DFT results

formula & space group & functional & states at the Fermi level [per eV per atom] \\
\hline
Ti₄Ru₅Zn & P4/mmm & r²SCAN & 0.42 \\